Computed values

hydroxylated m-HfO₂(001), OH_br density = 7.6 nm⁻² (br = bridging), reaction O-H* + Ti(OiPr)4 → O-Ti(OiPr)3* + iPrOH (first ligand exchange), A = 1.06 nm² per surface cell by rev-vdW-DF2//r2SCAN+rVV10 (remark: r2SCAN+rVV10 missed its lab check on barriers; a lower path may exist; crowded by its periodic images) -> activation barrier from the adsorbed state 0.42 eV, TS energy vs. separated reactants -1.58 eV, Eb,rev referenced to the adsorbed products 0.57 eV
2H-molybdenum diselenide, Zn replacing Mo by r2SCAN+rVV10 with HSE06 band edges (remark: a charge may not be stable) -> donor level (0/+) above Ev 0.13 eV, donor level (0/+) below Ec 1.27 eV, acceptor level (-/0) above Ev 0.17 eV, acceptor level (-/0) below Ec 1.23 eV
non-crystalline InGaZnO₄ formed by cooling at 3 kelvin per picosecond, In atom (bonded to 5 O at 2.08 to 2.21 Å), quenched, defect-free, sample ID 8 by HSE06 on r2SCAN geometries (remark: such values missed their lab check, which had only other elements; a learned potential made the glass) -> ¹¹⁵In C_Q 95 MHz
gas-phase reaction Al(N(CH3)2)(CH3)2 → Al(CH3) + N(CH3)3 by CCSD(T)//PBE0-D3(BJ) (remark: not checked against measurements) -> molar reaction enthalpy at 298 K 254.5 kJ/mol
gas-phase ion-pair formation e⁻ + SnCl2(NMe3) → SnCl2⁻ + NMe3⁺ + e⁻ by B2GP-PLYP-D3(BJ)//ωB97X-D3(BJ) (remark: not checked against measurements) -> thermochemical reaction threshold ΔE(0 K) 7.38 eV
SiH2(NHtBu)2 adsorbed on Ru(0001), with a quarter layer of O in hcp hollows (2×2), coverage 0.57 per nm², intact by rev-vdW-DF2 (remark: at best metastable, as a reacted form is lower in r2SCAN+rVV10) -> shortest bond length between an H atom of the adsorbate and an Ru atom of the surface 1.77 Å
the aqueous conversion of [Ni(NO3)2(H2O)4] (octahedral, triplet, ligand bound by 2 O) to [Ni(NO3)2(H2O)3] (octahedral, triplet, ligand bound by 3 O), balanced by liquid water; ligand, in any protonation state: nitrate by r2SCAN-D4/SMD//B3LYP-D4 with no outer waters (remark: not checked against measurements) -> standard Gibbs free energy change at 25 °C 3.6 kJ/mol
(La, Nb) co-doped monoclinic ZrO₂ (P21/c) with 12.5% La and 12.5% Nb on the cation sites, zero external stress, random alloy modelled by one Zr₂₄La₄Nb₄O₆₄ SQS by DFT-r2SCAN (remark: not checked against measurements) -> theoretical band gap (counting any defect levels) 3.38 eV
first TS of the aqueous SiF₃-SnH₃ + HF reaction (Si-Sn bond breaking, cluster model of SiGeSn), 3 further explicit waters, etchant at 1 mol/L, associative path; at this point: Si-F forms and 2 H transfers by B3LYP-D4/C-PCM -> length of the Si–Sn bond to the leaving group 2.567 Å, imaginary frequency (absolute value) 73 cm⁻¹, forming Si–F bond distance 2.422 Å, angle between the incoming and leaving groups at the reaction center 77 degrees
pair of neutral S and Se atoms in vacuum, pair energy minus the sum of the isolated-atom energies, lowest state found by scalar-relativistic Hartree-Fock (remark: not checked against measurements) -> interatomic potential at 1.8 Å -0.815 eV, interatomic potential at 2 Å -1.715 eV
gaseous Al(NEt2)3⁺, doublet, cation of: tris(diethylamido)aluminium by ωB97X-D3(BJ) -> shortest distance from the central aluminum atom to a ligand nitrogen atom 1.752 Å, largest Al–N separation between centre and ligand 1.943 Å, smallest angle between two Al–N bonds at the same Al atom 109 degrees, largest ∠N–Al–N 142 degrees
short-circuited Ru(0001)/Hf₀.₅Zr₀.₅O₂(111)/Ru(0001) capacitor with a polar Pca2_1 film, 6 cation planes thick, ordered alloy, hcp Ru strained to fit the film, abrupt single-domain model, polarization counted from cubic fluorite, polarized from bottom to top, with one added O atom just above cation plane 5 from the bottom (by its place in the cubic fluorite), one per 45 Å², neutral cell, planes counted from the interface that the polarization points away from by r2SCAN+rVV10 (remark: not checked against measurements) -> change in band position relative to the Fermi level in cation plane 1 on introducing the defect -0.04 eV, change in band position relative to the Fermi level in cation plane 2 on introducing the defect -0.10 eV, change in band position relative to the Fermi level in cation plane 3 on introducing the defect -0.16 eV, change in band position relative to the Fermi level in cation plane 4 on introducing the defect -0.22 eV, change in band position relative to the Fermi level in cation plane 5 on introducing the defect -0.31 eV, change in band position relative to the Fermi level in cation plane 6 on introducing the defect -0.26 eV
α-cristobalite SiO₂(101) with 4.9 Q³ silanols/nm², C atom (in C4H10Ga; bonded to 2 H, C and Ga; one of 2 alike) of the adsorbed product of the step O-H* + GaEt3 → O-GaEt2* + C2H6, coverage = 0.61/nm2 by r2SCAN ΔSCF on r2SCAN+rVV10 geometries (remark: not checked against measurements; the product may have lower forms) -> core-level C 1s binding-energy shift (relative to C bonded to 2 H, C and Ga in gaseous GaEt3) -0.36 eV, initial-state part of the C 1s shift (relative to C bonded to 2 H, C and Ga in gaseous GaEt3) 0.25 eV, final-state (screening) part of the C 1s shift (relative to C bonded to 2 H, C and Ga in gaseous GaEt3) -0.61 eV
gaseous GeH2(NMe3), name: dihydrido(trimethylamine)germanium by binary-encounter-Bethe (BEB) theory on Hartree-Fock orbitals with an ωB97M-V threshold (remark: not checked against measurements) -> electron-impact ionisation rate coefficient for Maxwellian electrons at kT = 2 eV 1.1e-15 m³/s, electron-impact ionisation rate coefficient for Maxwellian electrons at kT = 3 eV 6e-15 m³/s, electron-impact ionisation rate coefficient for Maxwellian electrons at kT = 5 eV 2.8e-14 m³/s, electron-impact ionisation rate coefficient for Maxwellian electrons at kT = 10 eV 1.2e-13 m³/s
otherwise H-covered Si(111), band of the rock of SiH3 bonded to Si (2 modes per cell) at the reacting site after the step SiH4(g) → SiH3* + H* (at two neighbouring top atoms (bare Si and bare Si)), 1.2 nm² cell by DFT-PBEsol (remark: not checked against measurements; the product may have lower forms; rough, from few k-points) -> total in-plane IR intensity per cell (both components added) 17 km/mol
fourth intermediate in the aqueous oxidation of the Ge-Si bond of Ge(OH)2F-SiH3 (a cluster model of SiGe) by HO2⁻, 3 further explicit waters, etchant at 1 mol/L, multistep oxidation; at this point: with the bond broken and nothing in its place by ωB97M-V/SMD//B3LYP-D4 -> IAO charge on the central Ge atom 0.92 e, partial charge on the leaving silicon from intrinsic atomic orbital analysis 1.04 e
elementary step SiH₂OC(CH₃)(CHC(CH₃)(O))* → acac* + SiH₂* over the Ni/Si-terminated NiSi(111) slab, acac: acetylacetonate by rev-vdW-DF2 (remark: this method missed its lab check; a lower path, on which other bonds change too, may exist) -> forward activation barrier from the adsorbed reactant 0.98 eV
the gas-phase dissociation MoOCl(OMe) → MoCl(OMe) + O by ωB97M-V//ωB97X-D3(BJ) (remark: not checked against measurements) -> 0 K bond dissociation energy 6.61 eV
third transition state in the aqueous cleavage of the Sn-O bond of Sn(OH)3-OGa(OH)2(H2O) (a cluster model of an oxide of In, Ga, Zn or Sn, such as IGZO or ITO) by HCl, 3 further explicit waters, etchant at 1 mol/L, its parts already together, a path on which the metal first binds the new group; at this point: Sn-O breaks by ωB97M-V/SMD//B3LYP-D4 -> WBI(Sn–O_leaving) 0.04, IAO charge on the central Sn atom 1.84 e, partial charge on the leaving oxygen from intrinsic atomic orbital analysis -0.88 e
Mg-doped wurtzite ZnO with Mg on 66.7% of cation sites, (0001) growth plane, -2% biaxial strain, disorder represented by a single quasi-random Mg₃₂Zn₁₆O₄₈ supercell by r2SCAN+rVV10 -> cell volume normalized per cation site 23.02 Å3, c-to-a ratio 1.634, u_avg (wurtzite internal parameter) 0.3772, in-plane film stress, averaged over the two in-plane directions (tensile > 0) -4.3 GPa
bare TiN(100), ordered monolayer of the carboxylic acid C9H18O2 (R-COOH → RCOO* + ½ H2, R = octyl), 3.74 molecules per nm², 1 per cell by r2SCAN+rVV10 on rev-vdW-DF2 geometries (remark: not checked against measurements) -> reaction energy per molecule relative to the uncoated surface and gas-phase molecules (negative = favorable) -3.14 eV, substrate work function before coating 2.79 eV
an O vacancy near the interface of amorphous Al2O3 on amorphous InGa3Zn2O8, 6.3 Å into the amorphous InGa3Zn2O8 from interface 1, at a site bonded to 1 Ga + 2 In + 1 Zn by DFT-HSE06 (remark: one site in one model; shallow levels aren't counted; a lower structure may be missing) -> charge state stable throughout the band gap of amorphous InGa₃Zn₂O₈ 2 e
gaseous Rh(C5Me5)(CO)2, name: dicarbonyl(pentamethylcyclopentadienyl)rhodium by ωB97M-V without VV10//ωB97X-D3(BJ) -> total dipole moment 3.54 D
AlH3(N(CH3)3) adsorbed on Rh(111) by r2SCAN+rVV10//rev-vdW-DF2 (remark: the same calculation in rev-vdW-DF2 missed its lab check on binding energies; the slab's lower magnetic state isn't used) -> Gibbs free energy change on adsorption (harmonic) at 200 °C and 10 Pa -3.35 eV, Gibbs free energy change on adsorption (harmonic) at 300 °C and 10 Pa -3.09 eV, Gibbs free energy change on adsorption (harmonic) at 400 °C and 10 Pa -2.83 eV
antiparallel bilayer SnSe₂ with AbC AcB stacking, 4 GPa out-of-plane compression, bottom-to-top site notation, anions capitalized by HSE06 on r2SCAN+rVV10 geometries (remark: not checked against measurements) -> theoretical band gap 1.28 eV
single Ru adatom on the Cu(100) surface alloy with 25 at.% Si in the outermost layer by DFT-PBEsol (remark: the same calculation in r2SCAN+rVV10 missed its lab check on metal adatoms; the adatom is metastable, as it's lower once it enters or rearranges the surface; functionals disagree on its spin; the added element's arrangement is assumed) -> adsorption energy relative to the free atom (negative = bound) -5.307 eV
a vacancy of S beside a vacancy of S across the layer in free-standing monolayer GeS (puckered) by r2SCAN+rVV10 -> q at EF = E_VBM + Eg/2 0.00 e
the gas-phase ligand exchange PtF6 + AlH3 → PtHF5 + AlH2F by ωB97X-D3(BJ) (remark: a species has a lower, rearranged form) -> r_Pt–H (new bond in product 1) 1.54 Å, Mayer bond order between the newly bonded Pt and H atoms in the first product 0.87, Hirshfeld charge of Pt in the first product 0.90 e
reaction HF + Al(OH)₂(NHAl(OH)₂(H₂O))(H₂O) → Al(OH)₂(NH₂)(H₂O) + AlF(OH)₂(H₂O) in water, purely implicit solvation in pure water, undissociated molecules at 1 M by r2SCAN-D4/SMD//B3LYP-D4 (remark: checked against only a few measurements; the continuum hydrates HF too weakly) -> ΔG at 25 °C -89.3 kJ/mol
Mn at the Σ5 (310)[001] symmetric tilt grain boundary in fcc Ir, one solute atom per 0.94 nm² by DFT-r2SCAN (remark: not checked against measurements) -> surface segregation energy from a substitutional site in bulk Ir, solute at its most stable site on either fracture surface (negative if bound) -0.88 eV
PH₃ on an initially clean (110) surface of GaAs, undissociated, 0.74 molecules/nm² by HSE06-D3//r2SCAN+rVV10 (remark: the same calculation in r2SCAN+rVV10 missed its lab check) -> adsorbate binding energy Eb (more negative = stronger binding) -0.96 eV
amorphous In-Ga-Zn oxide (In:Ga:Zn = 4:1:1), O atom (bonded to 3 In and 1 Zn; 3.63 Å from the defect) at interstitial H (charge -1; as a hydroxyl; nearest metals In at 2.3 Å, Zn at 2.4 Å, In at 2.5 Å, Zn at 2.5 Å and In at 2.7 Å) by LAK on r2SCAN geometries (remark: such values missed their lab check; a learned potential made the glass; it may ionize in a larger cell; metals trap two of the electrons, and in HSE06 such forms are almost never as stable as charge +1) -> nuclear quadrupole coupling constant C_Q of ¹⁷O 2.92 MHz